According to r²SCAN, LaCoAlGa (Cmc21) (on the lattice of YCoAlGa) has a density of states within about 0.2 eV of the Fermi level of 0.570 states/eV per atom.